First-principles data

platinum dialuminide (No. 225), isolated 0.83 nm thick (110) slab, 4-atomic-layer film with current flowing along [1-10] at 300 K | PBEsol + non-self-consistent spin-orbit coupling on rescaled r²SCAN geometries (remark: not checked against measurements) | ballistic conductance per unit width at E − EF = -0.2 eV 6.22 G₀/nm | ballistic conductance per unit width at E − EF = -0.1 eV 6.68 G₀/nm | ballistic conductance per unit width at E − EF = +0.1 eV 6.29 G₀/nm | ballistic conductance per unit width at E − EF = +0.2 eV 6.24 G₀/nm
silver (No. 225), isolated 1.19 nm thick (111) slab, slab of 5 atomic layers, ordered O adlayer (6.9 atoms/nm²) on the top surface, 300 K, transport along [10-1] | PBEsol on rescaled r²SCAN geometries (remark: not checked against measurements) | ballistic conductance per unit width G/W 9.40 G₀/nm | ballistic electrical conductance divided by cross-section area 0.623 ×10¹⁵ S/m² | conductance per unit cross section relative to bulk in the ballistic limit 0.673 | (σ/τ)/(σ/τ)_bulk at equal constant τ 0.417 | G↑/(G↑ + G↓) in the ballistic limit (↑ = majority spin) 52 % | ballistic conductance relative to the clean film along the same crystal direction 0.671
PtAl (No. 198), isolated 0.73 nm thick (100) slab, ordered adsorption of 4.2 H atoms per nm² on the upper surface of a film 6 atomic layers thick, both surfaces ending in Al/Pt and cut 0.92 Å above the next Al/Pt layer, current flow at 300 K along the in-plane <100> direction that conducts less | PBEsol + non-self-consistent spin-orbit coupling on rescaled r²SCAN geometries (remark: not checked against measurements) | ballistic conductance per unit width G/W 2.86 G₀/nm | ballistic electrical conductance divided by cross-section area 0.303 ×10¹⁵ S/m² | conductance per unit cross section relative to bulk in the ballistic limit 1.54 | (σ/τ)/(σ/τ)_bulk at equal constant τ 1.44 | ballistic conductance relative to the clean film along the same crystal direction 0.698
zirconium disilicide (No. 63), isolated 1.83 nm thick (001) slab, 10-atomic-layer film with current flowing along [100] at 300 K | PBEsol + non-self-consistent spin-orbit coupling on rescaled r²SCAN geometries (remark: not checked against measurements) | ballistic conductance per unit width at E − EF = -0.2 eV 8.18 G₀/nm | ballistic conductance per unit width at E − EF = -0.1 eV 7.41 G₀/nm | ballistic conductance per unit width at E − EF = +0.1 eV 4.81 G₀/nm | ballistic conductance per unit width at E − EF = +0.2 eV 3.65 G₀/nm
OsAl (No. 221), isolated 0.45 nm thick (100) slab, 3 atomic layers, Al-terminated on both sides, T = 300 K, transport along [010] | PBEsol on rescaled r²SCAN geometries (remark: not checked against measurements; the relaxation wasn't fully converged) | ballistic conductance per unit width G/W 3.72 G₀/nm | ballistic electrical conductance divided by cross-section area 0.641 ×10¹⁵ S/m² | conductance per unit cross section relative to bulk in the ballistic limit 0.507 | (σ/τ)/(σ/τ)_bulk at equal constant τ 0.308 | G↑/(G↑ + G↓) in the ballistic limit (↑ = majority spin) 70 %
titanium nitride (No. 225), isolated 1.06 nm thick (100) slab, slab of 5 atomic layers, ordered H adlayer (5.6 atoms/nm²) on the top surface, 300 K, transport along [011] | PBEsol on rescaled r²SCAN geometries (remark: not checked against measurements) | ballistic conductance per unit width G/W 15.7 G₀/nm | ballistic electrical conductance divided by cross-section area 1.16 ×10¹⁵ S/m² | conductance per unit cross section relative to bulk in the ballistic limit 0.912 | (σ/τ)/(σ/τ)_bulk at equal constant τ 0.813 | ballistic conductance relative to the clean film along the same crystal direction 0.890
AuAl2 (Fm-3m), free-standing 1.1 nm thick (100) film, 7 atomic layers, both faces Al-terminated, 300 K, current along [001] | RPBE on rescaled r²SCAN geometries (remark: not checked against measurements) | ballistic conductance per unit width at E − EF = -0.2 eV 12.2 G₀/nm | ballistic conductance per unit width at E − EF = -0.1 eV 11.7 G₀/nm | ballistic conductance per unit width at E − EF = +0.1 eV 11.4 G₀/nm | ballistic conductance per unit width at E − EF = +0.2 eV 11.2 G₀/nm
HfN (Fm-3m), free-standing 2.25 nm thick (100) film, 10 atomic layers, 300 K, current along [001] | RPBE on rescaled r²SCAN geometries (remark: not checked against measurements) | ballistic conductance per unit width G/W 27.2 G₀/nm | ballistic electrical conductance divided by cross-section area 0.926 ×10¹⁵ S/m² | conductance per unit cross section relative to bulk in the ballistic limit 0.889 | (σ/τ)/(σ/τ)_bulk at equal constant τ 0.789
Ru2Al3 (No. 139), isolated 0.66 nm thick (101) slab, 11-layer slab, Al-terminated on both sides, outermost Al–Al interlayer spacing 0.58 Å before relaxation, transport along [010] at 300 K | r2SCAN meta-GGA (remark: not checked against measurements) | ballistic conductance per unit width G/W 4.62 G₀/nm | ballistic electrical conductance divided by cross-section area 0.541 ×10¹⁵ S/m² | conductance per unit cross section relative to bulk in the ballistic limit 1.11 | (σ/τ)/(σ/τ)_bulk at equal constant τ 0.756
Pt (Fm-3m), free-standing 1.13 nm thick (111) film, 5 atomic layers, with 7.5 N atoms/nm² adsorbed in an ordered layer on the top face, 300 K, current along [1-21] | r²SCAN on rescaled PBEsol geometries (remark: not checked against measurements) | ballistic conductance per unit width at E − EF = -0.2 eV 18.8 G₀/nm | ballistic conductance per unit width at E − EF = -0.1 eV 19.5 G₀/nm | ballistic conductance per unit width at E − EF = +0.1 eV 16.2 G₀/nm | ballistic conductance per unit width at E − EF = +0.2 eV 14.5 G₀/nm
rhenium (No. 194), isolated 1.9 nm thick (10-11) slab, 18 atomic layers, both surfaces Re-terminated and cleaved 0.35 Å above the next layer, T = 300 K, transport along [11-2-3] | PBEsol + non-self-consistent spin-orbit coupling on rescaled r²SCAN geometries (remark: not checked against measurements) | ballistic conductance per unit width G/W 11.6 G₀/nm | ballistic electrical conductance divided by cross-section area 0.477 ×10¹⁵ S/m² | conductance per unit cross section relative to bulk in the ballistic limit 0.483 | (σ/τ)/(σ/τ)_bulk at equal constant τ 0.190
HfSi2 (Cmcm), free-standing 1.82 nm thick (001) film, 10 atomic layers, 300 K, current along [1-10] | PBEsol on rescaled r²SCAN geometries (remark: not checked against measurements) | ballistic conductance per unit width G/W 4.33 G₀/nm | ballistic electrical conductance divided by cross-section area 0.185 ×10¹⁵ S/m² | conductance per unit cross section relative to bulk in the ballistic limit 0.717 | (σ/τ)/(σ/τ)_bulk at equal constant τ 0.470
WSi2 (I4/mmm), free-standing 1.14 nm thick (110) film, 5 atomic layers, with 5.6 Cl atoms/nm² adsorbed in an ordered layer on the top face, 300 K, current along [1-10] | RPBE on rescaled r²SCAN geometries (remark: not checked against measurements) | ballistic conductance per unit width G/W 6.10 G₀/nm | ballistic electrical conductance divided by cross-section area 0.412 ×10¹⁵ S/m² | conductance per unit cross section relative to bulk in the ballistic limit 3.10 | (σ/τ)/(σ/τ)_bulk at equal constant τ 1.46 | ballistic conductance relative to the clean film along the same crystal direction 0.942
ditungsten nitride (No. 141), isolated 0.75 nm thick (101) slab, T = 300 K, J ∥ [1-1-1], thickness 12 atomic layers, W outermost on both faces, cuts 0.94 Å above the N/W layer beneath | PBEsol on rescaled r²SCAN geometries (remark: not checked against measurements; functionals differ widely on its moments) | ballistic conductance per unit width at E − EF = -0.2 eV 4.47 G₀/nm | ballistic conductance per unit width at E − EF = -0.1 eV 4.18 G₀/nm | ballistic conductance per unit width at E − EF = +0.1 eV 4.71 G₀/nm | ballistic conductance per unit width at E − EF = +0.2 eV 3.27 G₀/nm
tantalum arsenide (No. 109), isolated 4.1 nm thick (001) slab, thickness: 28 atomic layers, termination: asymmetric (Ta on top), temperature: 300 K, transport axis: in-plane <100> with the higher conductance | r2SCAN meta-GGA (remark: not checked against measurements; the relaxation wasn't fully converged; magnetic here, unlike the bulk, perhaps spuriously; its moments are unsure) | ballistic conductance per unit width G/W 7.92 G₀/nm | ballistic electrical conductance divided by cross-section area 0.150 ×10¹⁵ S/m² | conductance per unit cross section relative to bulk in the ballistic limit 3.66 | (σ/τ)/(σ/τ)_bulk at equal constant τ 2.65 | G↑/(G↑ + G↓) in the ballistic limit (↑ = majority spin) 45 %
tantalum nitride (No. 225), isolated 1.87 nm thick (110) slab, 12-atomic-layer film with current flowing along [001] at 300 K | RPBE on rescaled r²SCAN geometries (remark: not checked against measurements) | ballistic conductance per unit width G/W 15.0 G₀/nm | ballistic electrical conductance divided by cross-section area 0.619 ×10¹⁵ S/m² | conductance per unit cross section relative to bulk in the ballistic limit 0.426 | (σ/τ)/(σ/τ)_bulk at equal constant τ 0.198 | G↑/(G↑ + G↓) in the ballistic limit (↑ = majority spin) 49 %
triniobium aluminide (No. 223), isolated 0.49 nm thick (111) slab, 7 atomic layers, Al-terminated on both sides, T = 300 K, transport along [1-21] | PBEsol on rescaled r²SCAN geometries (remark: not checked against measurements; very sensitive to the Fermi level) | ballistic conductance per unit width G/W 2.77 G₀/nm | ballistic electrical conductance divided by cross-section area 0.444 ×10¹⁵ S/m² | conductance per unit cross section relative to bulk in the ballistic limit 0.443 | (σ/τ)/(σ/τ)_bulk at equal constant τ 0.388
molybdenum disilicide (No. 139), isolated 0.59 nm thick (101) slab, 6 atomic planes, both sides ending in Si 0.99 Å above the adjacent Mo plane as cut, ordered N overlayer adsorbed on the upper side at 7.4 atoms nm⁻², current in the [010] direction at 300 K | RPBE on rescaled r²SCAN geometries (remark: not checked against measurements; partly reconstructed from the ideal cut; functionals differ widely on its moments) | ballistic conductance per unit width G/W 4.27 G₀/nm | ballistic electrical conductance divided by cross-section area 0.553 ×10¹⁵ S/m² | conductance per unit cross section relative to bulk in the ballistic limit 4.96 | (σ/τ)/(σ/τ)_bulk at equal constant τ 2.95 | ballistic conductance relative to the clean film along the same crystal direction 0.863
WC (P-6m2), free-standing 1.28 nm thick (0001) film, 9 atomic layers, both faces W-terminated, with 6.8 F atoms/nm² adsorbed in an ordered layer on the top face, 300 K, current along [11-20] | RPBE on rescaled r²SCAN geometries (remark: not checked against measurements) | ballistic conductance per unit width at E − EF = -0.2 eV 5.73 G₀/nm | ballistic conductance per unit width at E − EF = -0.1 eV 5.61 G₀/nm | ballistic conductance per unit width at E − EF = +0.1 eV 5.90 G₀/nm | ballistic conductance per unit width at E − EF = +0.2 eV 5.91 G₀/nm
Pd2Al3 (P-3m1), free-standing 0.52 nm thick (0001) film, 5 atomic layers, both faces Al-terminated and cut 1.02 Å above the next Pd layer, 300 K, current along [11-20] | PBEsol + non-self-consistent spin-orbit coupling on rescaled r²SCAN geometries (remark: not checked against measurements) | ballistic conductance per unit width G/W 4.65 G₀/nm | ballistic electrical conductance divided by cross-section area 0.701 ×10¹⁵ S/m² | conductance per unit cross section relative to bulk in the ballistic limit 1.26 | (σ/τ)/(σ/τ)_bulk at equal constant τ 1.26